Task: estimate the DFT (r2SCAN) result for BaMgAuSn2 (space group I-4m2, no. 119).
Answer: Drude plasma frequency 4.14 eV, rms electron group velocity at EF 8.42 ×10⁵ m/s, λ × ρ0 24.6 ×10⁻¹⁶ Ω m², smallest principal plasma frequency 3.88 eV, plasma frequency along the direction where it is highest 4.27 eV and best-axis ρλ 23.3 ×10⁻¹⁶ Ω m²

Task: estimate the DFT (r2SCAN) result for Ni7Ga (space group P-6m2, no. 187).
Answer: Drude plasma frequency 4.52 eV, rms electron group velocity at EF 2.49 ×10⁵ m/s, λ × ρ0 8.15 ×10⁻¹⁶ Ω m², smallest principal plasma frequency 4.23 eV, plasma frequency along the direction where it is highest 5.05 eV and best-axis ρλ 6.00 ×10⁻¹⁶ Ω m²

Task: estimate the DFT (r2SCAN) result for VMnRuGe (space group F-43m, no. 216).
Answer: Drude plasma frequency 1.96 eV, rms electron group velocity at EF 3.65 ×10⁵ m/s and λ × ρ0 47.2 ×10⁻¹⁶ Ω m²

Q: What does DFT (r2SCAN) give for HfZrGe (space group P-62m)?
A: The Drude plasma frequency is 2.86 eV, the rms electron group velocity at EF is 3.83 ×10⁵ m/s, the λ × ρ0 is 24.0 ×10⁻¹⁶ Ω m², the smallest principal plasma frequency is 1.78 eV, the plasma frequency along the direction where it is highest is 4.26 eV and the best-axis ρλ is 10.8 ×10⁻¹⁶ Ω m².

Task: estimate the DFT (r2SCAN) result for Hf2MnAl3 (space group P63/mmc).
Answer: Drude plasma frequency 1.75 eV, rms electron group velocity at EF 2.12 ×10⁵ m/s, λ × ρ0 37.0 ×10⁻¹⁶ Ω m², smallest principal plasma frequency 1.56 eV, plasma frequency along the direction where it is highest 2.09 eV and best-axis ρλ 27.0 ×10⁻¹⁶ Ω m²

Task: estimate the DFT (r2SCAN) result for Ca6RhCu2 (space group P21/c, no. 14).
Answer: Drude plasma frequency 2.44 eV, rms electron group velocity at EF 3.44 ×10⁵ m/s, λ × ρ0 31.0 ×10⁻¹⁶ Ω m², smallest principal plasma frequency 1.93 eV, plasma frequency along the direction where it is highest 2.70 eV and best-axis ρλ 26.6 ×10⁻¹⁶ Ω m²

Q: What does DFT (r2SCAN) give for TiPd5Cu4 (space group P4/mmm)?
A: The Drude plasma frequency is 3.53 eV, the rms electron group velocity at EF is 4.09 ×10⁵ m/s, the λ × ρ0 is 17.2 ×10⁻¹⁶ Ω m², the smallest principal plasma frequency is 3.45 eV, the plasma frequency along the direction where it is highest is 3.57 eV and the best-axis ρλ is 15.8 ×10⁻¹⁶ Ω m².

Q: What does DFT (r2SCAN) give for RhPd6Pt5 (space group Immm, no. 71)?
A: The Drude plasma frequency is 5.68 eV, the rms electron group velocity at EF is 3.60 ×10⁵ m/s, the λ × ρ0 is 6.96 ×10⁻¹⁶ Ω m², the smallest principal plasma frequency is 5.47 eV, the plasma frequency along the direction where it is highest is 5.82 eV and the best-axis ρλ is 6.80 ×10⁻¹⁶ Ω m².

Q: What does DFT (r2SCAN) give for LaPtAgAl5 (space group Imm2, no. 44)?
A: The Drude plasma frequency is 4.49 eV, the rms electron group velocity at EF is 7.06 ×10⁵ m/s, the λ × ρ0 is 17.9 ×10⁻¹⁶ Ω m², the smallest principal plasma frequency is 4.02 eV, the plasma frequency along the direction where it is highest is 4.85 eV and the best-axis ρλ is 15.4 ×10⁻¹⁶ Ω m².

Task: estimate the DFT (r2SCAN) result for ScMgPdAu (space group F-43m).
Answer: Drude plasma frequency 6.68 eV, rms electron group velocity at EF 7.71 ×10⁵ m/s and λ × ρ0 8.83 ×10⁻¹⁶ Ω m²

Q: What does DFT (r2SCAN) give for ZrTiNb3 (space group Cmcm, no. 63)?
A: The Drude plasma frequency is 4.92 eV, the rms electron group velocity at EF is 3.24 ×10⁵ m/s, the λ × ρ0 is 7.17 ×10⁻¹⁶ Ω m², the smallest principal plasma frequency is 4.09 eV, the plasma frequency along the direction where it is highest is 5.37 eV and the best-axis ρλ is 6.00 ×10⁻¹⁶ Ω m².

Task: estimate the DFT (r2SCAN) result for NbV2Mo (space group Pmma, no. 51).
Answer: Drude plasma frequency 5.70 eV, rms electron group velocity at EF 4.27 ×10⁵ m/s, λ × ρ0 7.05 ×10⁻¹⁶ Ω m², smallest principal plasma frequency 3.96 eV, plasma frequency along the direction where it is highest 7.17 eV and best-axis ρλ 4.65 ×10⁻¹⁶ Ω m²

Q: What does DFT (r2SCAN) give for Sc2Zn15In2 (space group R-3m, no. 166)?
A: The Drude plasma frequency is 4.22 eV, the rms electron group velocity at EF is 6.91 ×10⁵ m/s, the λ × ρ0 is 20.4 ×10⁻¹⁶ Ω m², the smallest principal plasma frequency is 3.87 eV, the plasma frequency along the direction where it is highest is 4.84 eV and the best-axis ρλ is 16.7 ×10⁻¹⁶ Ω m².

Task: estimate the DFT (r2SCAN) result for WNi4Ir (space group F-43m).
Answer: Drude plasma frequency 3.38 eV, rms electron group velocity at EF 2.40 ×10⁵ m/s, λ × ρ0 11.5 ×10⁻¹⁶ Ω m² and spin polarization of the current 8 %

Task: estimate the DFT (r2SCAN) result for Sc3MoMn8 (space group P1, no. 1).
Answer: Drude plasma frequency 1.07 eV, rms electron group velocity at EF 0.96 ×10⁵ m/s, λ × ρ0 45.1 ×10⁻¹⁶ Ω m², smallest principal plasma frequency 0.93 eV, plasma frequency along the direction where it is highest 1.17 eV and best-axis ρλ 39.6 ×10⁻¹⁶ Ω m²

Q: What does DFT (r2SCAN) give for VCr2Fe (space group F-43m, no. 216)?
A: The Drude plasma frequency is 3.50 eV, the rms electron group velocity at EF is 3.69 ×10⁵ m/s, the λ × ρ0 is 15.4 ×10⁻¹⁶ Ω m² and the spin polarization of the current is 67 %.

Q: What does DFT (r2SCAN) give for Er2Cr2C3 (space group C2/m, no. 12)?
A: The Drude plasma frequency is 2.19 eV, the rms electron group velocity at EF is 2.61 ×10⁵ m/s, the λ × ρ0 is 27.5 ×10⁻¹⁶ Ω m², the smallest principal plasma frequency is 1.53 eV, the plasma frequency along the direction where it is highest is 3.02 eV and the best-axis ρλ is 14.8 ×10⁻¹⁶ Ω m².

Q: What does DFT (r2SCAN) give for CaAu2Ga2 (space group I4/mmm, no. 139)?
A: The Drude plasma frequency is 6.35 eV, the rms electron group velocity at EF is 8.74 ×10⁵ m/s, the λ × ρ0 is 11.1 ×10⁻¹⁶ Ω m², the smallest principal plasma frequency is 6.32 eV, the plasma frequency along the direction where it is highest is 6.42 eV and the best-axis ρλ is 10.8 ×10⁻¹⁶ Ω m².

Task: estimate the DFT (r2SCAN) result for Y2NiSn2 (space group C2/m).
Answer: Drude plasma frequency 2.57 eV, rms electron group velocity at EF 3.05 ×10⁵ m/s, λ × ρ0 25.6 ×10⁻¹⁶ Ω m², smallest principal plasma frequency 2.22 eV, plasma frequency along the direction where it is highest 2.80 eV and best-axis ρλ 22.7 ×10⁻¹⁶ Ω m²

Task: estimate the DFT (r2SCAN) result for AgPoF6 (space group Fm-3m, no. 225).
Answer: Drude plasma frequency 2.50 eV, rms electron group velocity at EF 5.32 ×10⁵ m/s and λ × ρ0 41.8 ×10⁻¹⁶ Ω m²

Q: What does DFT (r2SCAN) give for YPt3Sn (space group I4mm, no. 107)?
A: The Drude plasma frequency is 4.10 eV, the rms electron group velocity at EF is 5.29 ×10⁵ m/s, the λ × ρ0 is 16.2 ×10⁻¹⁶ Ω m², the smallest principal plasma frequency is 3.90 eV, the plasma frequency along the direction where it is highest is 4.47 eV and the best-axis ρλ is 13.7 ×10⁻¹⁶ Ω m².

Q: What does r²SCAN+U give for BaYMn2O5 (space group P4/nmm, no. 129)?
A: The Drude plasma frequency is 1.03 eV, the rms electron group velocity at EF is 2.60 ×10⁵ m/s, the λ × ρ0 is 126 ×10⁻¹⁶ Ω m², the smallest principal plasma frequency is 0.06 eV, the plasma frequency along the direction where it is highest is 1.26 eV and the best-axis ρλ is 84.4 ×10⁻¹⁶ Ω m².

Q: What does DFT (r2SCAN) give for NbFeIrGa (space group F-43m, no. 216)?
A: The Drude plasma frequency is 2.80 eV, the rms electron group velocity at EF is 3.68 ×10⁵ m/s and the λ × ρ0 is 24.3 ×10⁻¹⁶ Ω m².

Q: What does DFT (r2SCAN) give for Hf4AuC2Bi (space group P-6m2, no. 187)?
A: The Drude plasma frequency is 3.93 eV, the rms electron group velocity at EF is 4.15 ×10⁵ m/s, the λ × ρ0 is 15.0 ×10⁻¹⁶ Ω m², the smallest principal plasma frequency is 3.06 eV, the plasma frequency along the direction where it is highest is 4.30 eV and the best-axis ρλ is 13.6 ×10⁻¹⁶ Ω m².

Q: What does DFT (r2SCAN) give for Ba2PtSn2 (space group C2/m)?
A: The Drude plasma frequency is 2.65 eV, the rms electron group velocity at EF is 4.13 ×10⁵ m/s, the λ × ρ0 is 31.8 ×10⁻¹⁶ Ω m², the smallest principal plasma frequency is 1.43 eV, the plasma frequency along the direction where it is highest is 3.33 eV and the best-axis ρλ is 19.0 ×10⁻¹⁶ Ω m².

Q: What does DFT (r2SCAN) give for Er2Mo3Si4 (space group P21/c)?
A: The Drude plasma frequency is 1.44 eV, the rms electron group velocity at EF is 2.16 ×10⁵ m/s, the λ × ρ0 is 57.5 ×10⁻¹⁶ Ω m², the smallest principal plasma frequency is 1.32 eV, the plasma frequency along the direction where it is highest is 1.55 eV and the best-axis ρλ is 50.2 ×10⁻¹⁶ Ω m².

Q: What does DFT (r2SCAN) give for Mg2Pd2Zn (space group Immm, no. 71)?
A: The Drude plasma frequency is 6.68 eV, the rms electron group velocity at EF is 9.53 ×10⁵ m/s, the λ × ρ0 is 11.5 ×10⁻¹⁶ Ω m², the smallest principal plasma frequency is 5.24 eV, the plasma frequency along the direction where it is highest is 7.90 eV and the best-axis ρλ is 8.55 ×10⁻¹⁶ Ω m².

Task: estimate the DFT (r2SCAN) result for La4Co2Sn (space group Cc, no. 9).
Answer: Drude plasma frequency 0.96 eV, rms electron group velocity at EF 1.53 ×10⁵ m/s, λ × ρ0 88.5 ×10⁻¹⁶ Ω m², smallest principal plasma frequency 0.93 eV, plasma frequency along the direction where it is highest 1.01 eV and best-axis ρλ 79.2 ×10⁻¹⁶ Ω m²

Q: What does DFT (r2SCAN) give for BaIrZn3 (space group Pm-3m, no. 221)?
A: The Drude plasma frequency is 4.57 eV, the rms electron group velocity at EF is 6.09 ×10⁵ m/s and the λ × ρ0 is 16.6 ×10⁻¹⁶ Ω m².

Task: estimate the DFT (r2SCAN) result for SrMgAl4 (space group P6/mmm, no. 191).
Answer: Drude plasma frequency 6.39 eV, rms electron group velocity at EF 8.60 ×10⁵ m/s, λ × ρ0 11.2 ×10⁻¹⁶ Ω m², smallest principal plasma frequency 4.39 eV, plasma frequency along the direction where it is highest 7.19 eV and best-axis ρλ 9.29 ×10⁻¹⁶ Ω m²

Task: estimate the DFT (r2SCAN) result for VWP2 (space group Pmc21, no. 26).
Answer: Drude plasma frequency 2.17 eV, rms electron group velocity at EF 2.32 ×10⁵ m/s, λ × ρ0 25.5 ×10⁻¹⁶ Ω m², smallest principal plasma frequency 1.74 eV, plasma frequency along the direction where it is highest 2.58 eV and best-axis ρλ 18.1 ×10⁻¹⁶ Ω m²

Task: estimate the DFT (r2SCAN) result for YAu2Ga2 (space group P4/nmm).
Answer: Drude plasma frequency 5.69 eV, rms electron group velocity at EF 7.66 ×10⁵ m/s, λ × ρ0 12.2 ×10⁻¹⁶ Ω m², smallest principal plasma frequency 5.28 eV, plasma frequency along the direction where it is highest 5.88 eV and best-axis ρλ 11.2 ×10⁻¹⁶ Ω m²